Simulation summary

We ran DFT-r2SCAN on Sc2PtB3C3Bi (space group R3) and found that its net magnetic moment is 0.0 μB/atom.